{"formula": "Ti2MoC2", "sg": "C2/m", "case": "(20-1) surface", "xc": "r²SCAN", "O adsorption energy (r2SCAN) [eV]": -1.986}